Calculated properties

orthorhombic Zr₂TiRh₃ intermetallic (#71); HSE12s; density of states within about 0.4 eV of the Fermi level 0.412 states/eV per atom
BaSrPt8B2 (P6/mmm); HISS; density of states within about 0.4 eV of the Fermi level 0.335 states/eV per atom
tetragonal Nb₂Al intermetallic (#140), neutral missing Al atom, supercell size: 24 atoms; HSE06; density of states within about 0.4 eV of the Fermi level 0.588 states/eV per atom
cubic MoIr₇ intermetallic (#225), substitutional Ag on the Ir site (next to 12 Ir), substituted fraction x = 1/28; PBEsol; density of states within about 0.4 eV of the Fermi level 0.808 states/eV per atom
cubic Am₄AsP₃ (#221); PBEsol; density of states within about 0.4 eV of the Fermi level 2.114 states/eV per atom; spin polarisation near the Fermi level 95.79 %; shear modulus (Hill average) 50.19 GPa; Young's modulus (Hill average) 124.9 GPa; largest spin moment on one atom 5.773 μB; energy of mixing from AmP and AmAs in the Fm-3m structure 10.11 meV/atom
tetragonal V₃PdCu intermetallic (#107); LDA (VWN); density of states within about 0.4 eV of the Fermi level 0.937 states/eV per atom
monoclinic Rb₂WF₄Cl₂ (#12), substitutional Se on the Cl site, substituted fraction x = 1/8; PBEsol; density of states within about 0.4 eV of the Fermi level 0.765 states/eV per atom
CaF2-type NiSi₂, substitutional Mo on the Ni site, substituted fraction x = 1/16; PBEsol (remark: doubtful); density of states within about 0.4 eV of the Fermi level 0.312 states/eV per atom
trigonal Zr₃CoPtNiAl₃ (#143), neutral Zr-on-Al antisite defect, supercell size: 27 atoms; r2SCAN; density of states within about 0.4 eV of the Fermi level 0.520 states/eV per atom
monoclinic CoP₂O₇ (#5), neutral Co-on-P antisite defect, supercell size: 30 atoms; PBEsol (remark: doubtful: the cell isn't fully relaxed); density of states within about 0.4 eV of the Fermi level 0.447 states/eV per atom; spin polarisation near the Fermi level -24.97 %; net spin moment of the cell 0.931 μB; largest spin moment on one atom 0.601 μB
Ti3Co (Cmcm), neutral Ti vacancy (14-fold site), 24-atom cell; HSE06; density of states within about 0.4 eV of the Fermi level 0.803 states/eV per atom
tetragonal scandium ruthenium nickel silicide ScRuNiSi₂ (#119), neutral missing Ru atom, supercell size: 25 atoms; PBEsol; density of states within about 0.4 eV of the Fermi level 0.484 states/eV per atom